First-principles data

We ran r²SCAN+rVV10 on Sr-substituted polar orthorhombic Hf0.5Zr0.5O2 with Sr on 6.25% of cation sites and 3.12% of the O sites vacant to compensate it ((001) film, -2% biaxial strain, one Hf15Zr15Sr2O62 SQS) and found that its average Bader charge of Sr is 1.59 e, its average Bader charge of Hf is 2.71 e, its average Bader charge of Zr is 2.67 e and its average Bader charge of O is -1.35 e.
When Sr-substituted polar orthorhombic ZrO2 with Sr on 3.12% of cation sites and 1.56% of the O sites vacant to compensate it (on a (001) polar-phase template at +3% epitaxial strain, in its own energetically favored orientation, one Zr31SrO63 quasirandom configuration) is calculated with r²SCAN+rVV10, the average Bader charge of Sr is 1.60 e, the average Bader charge of Zr is 2.69 e and the average Bader charge of O is -1.35 e.